Calculated properties

SOGGA predicts that Ti4Zr4Bi3Sb [Amm2] (remark: doubtful: the cell and its end members may not have kept one structure) has an energy of mixing from TiZrBi and TiZrSb in the I4/mmm structure of 2.982 meV/atom.
PET-OMat-S (machine-learned potential) gives Ti2Zr2BiSb [Cmcm, orthorhombic] (remark: doubtful: the cell and its end members may not have kept one structure) an energy of mixing from TiZrBi and TiZrSb in the I4/mmm structure of 6.562 meV/atom.